Computed values

| Compound | System | Method | Remark | Isotropic ²⁹Si hyperfine coupling a [MHz] | Axial ²⁹Si hyperfine coupling b (A∥ = a + 2b) [MHz] |
|---|---|---|---|---|---|
| 4H-SiC | magnesium–oxygen complex (Mg_Si–O_C), 4H polytype, charge +1, spin 1/2, on the hexagonal site of C and the quasi-cubic site of Si, about C1 symmetry, nucleus: Si with 4 C at 1.86 to 1.90 Å, 1.86 Å from the atom with the most spin | DD-PBE0 on HSE06 geometries | the isotropic part lacks core polarization | 23.1 | -0.83 |